According to PBEsol, Fe2Rh3In (P-3m1) (+0.5% biaxial strain in the (11-20) plane) has a calculated band gap E_g of 0.00 eV.
According to PBE, Hf2Ta5C7 (I4/mmm, tetragonal) (+2% uniaxial strain along [110]) has an electronic DOS in a window of about ±0.4 eV centered on the Fermi energy of 0.294 states/eV per atom, a strain energy per atom of 8.341 meV per atom and a tension-positive uniaxial stress of 11.21 GPa.
At the PBEsol level, Ni3CoAl6 (P3m1, trigonal) (on the lattice of Ru3CoAl6) shows an electronic DOS in a window of about ±0.2 eV centered on the Fermi energy of 0.422 states/eV per atom.
At the GLLB-SC level, disodium acetylide (I4_1/acd, tetragonal) shows a calculated smallest direct gap of 6.502 eV.
According to PBE+D3, Ga5AlAs6 (Cm) has a conduction-band effective mass of 0.03 m_0.
According to PET-OMat-S (machine-learned potential), a 2D form of CaCdCl4 has a frequency of the lowest Γ-point optical mode (negative values denote imaginary frequencies) of 52.07 cm-1.
At the HSE06 level, a 2D form of molybdenum(IV) sulfide (+2% biaxial strain in its plane) shows a calculated smallest direct gap of 2.035 eV.
According to PBE, TaNbC2 (Fd-3m, cubic) has an electronic DOS in a window of about ±0.4 eV centered on the Fermi energy of 0.339 states/eV per atom and an E − E(R-3m ordering) of -0.004 meV per atom.